Simulation summary

1. zirconium monocarbide [#225], Pt_Zr center, rich limits set by the pure elements or spontaneous vacancies, ignoring other compounds: PBEsol on r²SCAN geometries (remark: not checked against measurements) solution energy (Zr-rich, Pt from bulk Pt) 4.11 eV, solution energy (C-rich, Pt from bulk Pt) 3.15 eV